{"compound": "wurtzite aluminum nitride", "space_group": "#186", "system": "substitutional Ti impurity at the Al site paired with a substitutional C impurity at the N site, charge -1, spin 1/2, about Cs symmetry, nucleus: Al with 3 N at 1.91 to 1.92 Å and 1 C at 1.92 Å, 3.0 Å from the atom with the most spin", "method": "DD-PBE0 on HSE06 geometries", "quadrupole coupling constant C_Q(²⁷Al) [MHz]": -5.39, "Voronoi spin population of the atom [electrons]": -0.001}